{"formula": "Hg7MgO8", "sg": "Cm, No. 8", "xc": "DFT (r2SCAN)", "theoretical Eg (direct) [eV]": 0.458}